First-principles data

When Cs$_2$CeUSe$_6$ [Fm$\bar{3}$m, cubic] is calculated with r2SCAN+rVV10 shifted to the HSE06 gap, the refractive index at long wavelengths is 3.59, the electronic permittivity is 12.9, the refractive index at 589 nm is 2.36, the onset of direct absorption at 1 per μm is 0.83 eV, the theoretical onset above band gap is 0.03 eV and the onset of direct absorption at 10 per μm is 0.87 eV.